Nb$_{2}$Ru$_{4}$TaTi (space group Amm2, #38) was studied in DFT-r2SCAN, where its volume equals 15.5 Å³/atom.